Calculations on the etch step (*Ge)(*GeH)(*Si)SiF + HF(g) → (*GeH)(*Si)SiF2 + *GeH (HF breaking the Si-Ge back bond) on H-terminated Si$_{0.5}$Ge$_{0.5}$(100)-(2×1) with one H per dimer atom (Si site with initial bond lengths Si–F 1.61 Å, Si–Si 2.36 Å, Si–Ge 2.39 and 2.46 Å, cleavage of the 2.39 Å bond, 1.22 nm² surface cell) with transition-state theory on r2SCAN+rVV10 (remark: this method missed its lab check on barriers; one random arrangement of the alloy) yield a common logarithm of the rate in s⁻¹ per empty site for crossing the barrier from the gas at 1 Torr and 25 °C of -13.9, a common logarithm of the rate in s⁻¹ per empty site for crossing the barrier from the gas at 1 Torr and 250 °C of -6.7, a common logarithm of the rate in s⁻¹ per empty site for crossing the barrier from the gas at 1 Torr and 600 °C of -2.7, a log₁₀[k(25 °C)/s⁻¹] for reaction from the adsorbed complex of -10.5, a log₁₀[k(250 °C)/s⁻¹] for reaction from the adsorbed complex of -0.8 and a log₁₀[k(600 °C)/s⁻¹] for reaction from the adsorbed complex of 4.4. With transition-state theory on HSE06-D3(BJ)//r2SCAN+rVV10, we obtain for the reaction O-H* + MoOCl4 → O-MoOCl3* + HCl (first ligand exchange) on α-cristobalite SiO$_2$(101) with 4.9 single Si-OH groups per nm² (1.63 nm² supercell) (remark: r2SCAN+rVV10 missed its lab check on barriers; the products lie above the transition state) a lg(r/s⁻¹) per free surface site, gas → TS, 1 Torr, 400 °C of 4.2, a lg(k/s⁻¹), adsorbed state → TS, at 100 °C of 7.0, a lg(k/s⁻¹), adsorbed state → TS, at 200 °C of 8.2, a lg(k/s⁻¹), adsorbed state → TS, at 300 °C of 9.1 and a lg(k/s⁻¹), adsorbed state → TS, at 400 °C of 9.7. With transition-state theory on ωB97M-V//r2SCAN+rVV10 with a CCSD(T) cluster correction, we obtain for the reaction GeH4(g) + H* → GeH3* + H2(g) (exchange with a surface group; the two bonds swap partners) at a surface Si atom on H-covered Si(001)-2×1, strained by −3.0% in its plane (2.22 nm² cell) (remark: not checked against measurements; a lower path may exist) a lg(r/s⁻¹) per free surface site, gas → TS, 1 Torr, 400 °C of -17.4, a lg(r/s⁻¹) per free surface site, gas → TS, 1 Torr, 600 °C of -12.5, a lg(r/s⁻¹) per free surface site, gas → TS, 1 Torr, 800 °C of -9.4, a lg(r/s⁻¹) per free surface site, gas → TS, 1 Torr, 1000 °C of -7.2 and a lg(k/s⁻¹), adsorbed state → TS, at 400 °C of -9.8. With transition-state theory on RPBE//r2SCAN+rVV10, we obtain for the reaction H2O(g) → OH* + H* (dissociative adsorption; OH goes to the In atom and H to the P atom) at the two atoms of one dimer (bare In and bare P) on clean mixed-dimer InP(001)-(2×4) surface (2.77 nm² supercell) (remark: r2SCAN+rVV10 missed its lab check on barriers) a lg(r/s⁻¹) per free surface site, gas → TS, 1 Torr, 400 °C of -1.7, a lg(r/s⁻¹) per free surface site, gas → TS, 1 Torr, 550 °C of -0.9 and a lg(r/s⁻¹) per free surface site, gas → TS, 1 Torr, 700 °C of -0.3. With transition-state theory on rev-vdW-DF2//r2SCAN+rVV10, we obtain for the reaction SiCl2(g) + CH3* → CH2(SiHCl2)* (insertion in a surface bond) at a surface C atom at a step's edge on otherwise H-covered 4H-SiC(0001) with bilayer steps (a neighbouring C bears H, 2.62 nm² cell) (remark: not checked against measurements) a lg(r/s⁻¹) per free surface site, gas → TS, 1 Torr, 1100 °C of -3.9, a lg(r/s⁻¹) per free surface site, gas → TS, 1 Torr, 1350 °C of -2.9, a lg(r/s⁻¹) per free surface site, gas → TS, 1 Torr, 1600 °C of -2.2, a lg(k/s⁻¹), adsorbed state → TS, at 1100 °C of 5.5 and a lg(k/s⁻¹), adsorbed state → TS, at 1350 °C of 6.6. With transition-state theory on rev-vdW-DF2//r2SCAN+rVV10, we obtain for the reaction GeH3CH3(g) → GeH2CH3* + H* (dissociative adsorption) at two bonded surface atoms (bare Ge and bare Ge) on otherwise H-terminated Ge(110) (1.36 nm² supercell) (remark: r2SCAN+rVV10 missed its lab check on barriers) a lg(r/s⁻¹) per free surface site, gas → TS, 1 Torr, 300 °C of -2.7, a lg(r/s⁻¹) per free surface site, gas → TS, 1 Torr, 400 °C of -2.0, a lg(r/s⁻¹) per free surface site, gas → TS, 1 Torr, 500 °C of -1.5, a lg(k/s⁻¹), adsorbed state → TS, at 300 °C of 5.1, a lg(k/s⁻¹), adsorbed state → TS, at 400 °C of 6.1 and a lg(k/s⁻¹), adsorbed state → TS, at 500 °C of 6.9. With transition-state theory on rev-vdW-DF2//r2SCAN+rVV10, we obtain for the reaction SiH4(g) + Cl* → H* + SiH3Cl(g) (exchange with a surface group; the two bonds swap partners) at a surface Si atom on Cl-terminated Si(001)-(2×1) with one subsurface P atom directly below the reaction site (2.36 nm² supercell) (remark: not checked against measurements) a lg(r/s⁻¹) per free surface site, gas → TS, 1 Torr, 400 °C of -7.4, a lg(r/s⁻¹) per free surface site, gas → TS, 1 Torr, 600 °C of -5.0, a lg(r/s⁻¹) per free surface site, gas → TS, 1 Torr, 800 °C of -3.4 and a lg(r/s⁻¹) per free surface site, gas → TS, 1 Torr, 1000 °C of -2.3. With transition-state theory on HSE06-D3(BJ)//r2SCAN+rVV10, we obtain for the etch step *Al + *OH + HBr(g) → *Al-Br + H2O(g) (HBr turning OH into H2O) on AlN(10$\bar{1}$0) with each topmost Al capped by one OH and each topmost N by one H (cell area 0.93 nm²) (remark: not checked against measurements; a barrierless path may exist; a higher saddle may lie on the way; the saddle covers only a later part of the step; the surface is metastable, as it has a lower form) a common logarithm of the rate in s⁻¹ per empty site for crossing the barrier from the gas at 1 Torr and 25 °C of 3.1, a common logarithm of the rate in s⁻¹ per empty site for crossing the barrier from the gas at 1 Torr and 250 °C of 2.5, a common logarithm of the rate in s⁻¹ per empty site for crossing the barrier from the gas at 1 Torr and 600 °C of 2.3, a log10 rate constant for passage from the start of the path through the transition state (s⁻¹, T = 25 °C) of -0.5, a log10 rate constant for passage from the start of the path through the transition state (s⁻¹, T = 250 °C) of 5.2 and a log10 rate constant for passage from the start of the path through the transition state (s⁻¹, T = 600 °C) of 8.3. Calculations on the etch step (*N)2SiF2 + CH2F2(g) → (*N)SiF3 + *N(CH2F) (CH2F2 breaking the Si-N back bond; once the site has reacted with 1 HF; the site also has a dative bond to *NH2) on β-Si$_3$N$_4$(0001) with 6.0 × 10^14 cm⁻² NH$_2$ and 6.0 × 10^14 cm⁻² NH (1.50 nm² supercell) with transition-state theory on rev-vdW-DF2//r2SCAN+rVV10 (remark: r2SCAN+rVV10 missed its lab check on barriers) yield a log10 of the pseudo-first-order rate constant in s⁻¹ per free site, from the gas at 1 Torr and 25 °C of -39.0, a log10 of the pseudo-first-order rate constant in s⁻¹ per free site, from the gas at 1 Torr and 250 °C of -21.9, a log10 of the pseudo-first-order rate constant in s⁻¹ per free site, from the gas at 1 Torr and 600 °C of -12.6, a log10 of the rate coefficient in s⁻¹ for crossing the activation barrier from the adsorbed state, 25 °C of -33.6, a log10 of the rate coefficient in s⁻¹ for crossing the activation barrier from the adsorbed state, 250 °C of -14.5 and a log10 of the rate coefficient in s⁻¹ for crossing the activation barrier from the adsorbed state, 600 °C of -4.3. Calculations on the etch step CH3Cl(g) → CH3 (on 1 Pd) + Cl (on 3 Pd) (CH3Cl breaking its C-Cl bond) on clean Pd(111) (1.05 nm² supercell) with transition-state theory on rev-vdW-DF2//r2SCAN+rVV10 (remark: not checked against measurements; its electronic state is in doubt) yield a log10 of the pseudo-first-order rate constant in s⁻¹ per free site, from the gas at 1 Torr and 25 °C of -2.4, a log10 of the pseudo-first-order rate constant in s⁻¹ per free site, from the gas at 1 Torr and 250 °C of 0.2, a log10 of the pseudo-first-order rate constant in s⁻¹ per free site, from the gas at 1 Torr and 600 °C of 1.9, a log10 of the rate coefficient in s⁻¹ for crossing the activation barrier from the adsorbed state, 25 °C of -0.4, a log10 of the rate coefficient in s⁻¹ for crossing the activation barrier from the adsorbed state, 250 °C of 5.5 and a log10 of the rate coefficient in s⁻¹ for crossing the activation barrier from the adsorbed state, 600 °C of 8.8. With transition-state theory on rev-vdW-DF2//r2SCAN+rVV10, we obtain for the ligand transfer F* + BBr3 → Br* + BFBr2, which hands Br to a top Al atom (originally bonded to 3 O and 3 F) on fluorinated α-phase Al$_2$O$_3$(0001) with 15.3 F per square nanometre (1.37 nm² supercell) (remark: r2SCAN+rVV10 missed its lab check on barriers; a surface atom is also pulled from its site) a log10 of the pseudo-first-order rate constant in s⁻¹ per free site, from the gas at 1 Torr and 150 °C of -27.6, a log10 of the pseudo-first-order rate constant in s⁻¹ per free site, from the gas at 1 Torr and 250 °C of -22.1, a log10 of the pseudo-first-order rate constant in s⁻¹ per free site, from the gas at 1 Torr and 350 °C of -18.3, a log10 of the rate coefficient in s⁻¹ for crossing the activation barrier from the adsorbed state, 150 °C of -18.7, a log10 of the rate coefficient in s⁻¹ for crossing the activation barrier from the adsorbed state, 250 °C of -12.7 and a log10 of the rate coefficient in s⁻¹ for crossing the activation barrier from the adsorbed state, 350 °C of -8.7. With transition-state theory on RPBE//r2SCAN+rVV10, we obtain for the reaction SiH3CH3(g) → SiH2CH3* + H* (dissociative adsorption) at the two atoms of one dimer (bare Si and bare Si) on clean 2×1-reconstructed Si(001) surface with one Sn impurity just beneath the reaction site (2.36 nm² supercell) (remark: r2SCAN+rVV10 missed its lab check on barriers) a lg(r/s⁻¹) per free surface site, gas → TS, 1 Torr, 400 °C of -0.8, a lg(r/s⁻¹) per free surface site, gas → TS, 1 Torr, 600 °C of -0.1, a lg(r/s⁻¹) per free surface site, gas → TS, 1 Torr, 800 °C of 0.3 and a lg(r/s⁻¹) per free surface site, gas → TS, 1 Torr, 1000 °C of 0.6.